First-principles data

| compound | space group | case | method | remark | activation energy for W-vacancy-mediated diffusion at equilibrium under W-rich conditions, referenced to the most stable site [eV] | C-rich equilibrium activation enthalpy of diffusion via V_W, with its most stable site as the zero of energy [eV] |
|---|---|---|---|---|---|---|
| WC | P-6m2 | dissolved Fe, rich limits set by the pure elements or spontaneous vacancies, ignoring other compounds | RPBE on r2SCAN geometries | the same calculation in r2SCAN missed its lab check | 9.44 | 9.03 |